hexagonal KNa2CaPd6B2 [P6/mmm, hexagonal] / r2SCAN meta-GGA / density: 6.00 g/cm³ / cohesive energy: 3.89 eV/atom / states at Fermi level: 0.188 per eV per atom
triclinic Rb5Mo4AsO16 [P-1, triclinic] / r2SCAN meta-GGA / shear modulus: 12 GPa / Young's modulus: 31 GPa
rhombohedral strontium manganese oxide Sr3Mn2O8 [R-3m, rhombohedral] / r2SCAN meta-GGA / calculated least direct gap: 1.97 eV / calculated band gap with spin-orbit coupling: 1.97 eV
trigonal CsTh2As2P [P-3m1, trigonal] / r2SCAN+rVV10 / bulk modulus: 52 GPa
hexagonal intermetallic Nb5ZnGa3 [P6_3/mcm, hexagonal] / r2SCAN meta-GGA / calculated band gap: 0.00 eV
orthorhombic copper gallium oxide Cu6GaO8 [Immm, orthorhombic] / r2SCAN+U+rVV10 (remark: the magnetic order is undecided) / largest atomic moment: 0.63 μB / magnetisation: 0.06 T / lead of parallel spins over the best other order: -41 meV per magnetic atom
cubic intermetallic VW [Fd-3m, cubic] / DFT (PBEsol) / formation energy: -0.08 eV/atom
monoclinic calcium yttrium hafnium selenide CaY2HfSe6 [C2/m, monoclinic] / r2SCAN+rVV10 / bulk modulus: 36 GPa
orthorhombic intermetallic Ca2YAu3 [Cmmm, orthorhombic], (010) facet / RPBE / adsorption energy of N by RPBE: 0.20 eV
triclinic lithium molybdenum rhenium telluride LiMo3Re3Te8 [P1, triclinic] / r2SCAN+rVV10 / volume: 24.3 Å³/atom
tetragonal magnesium molybdenum oxide MgMo2O6 [P4_2/mnm, tetragonal] / r2SCAN+rVV10 / magnetic moment: 0.00 μB/atom
NaF2 [Pnnm] / r2SCAN+rVV10 / magnetic moment: 0.33 μB/atom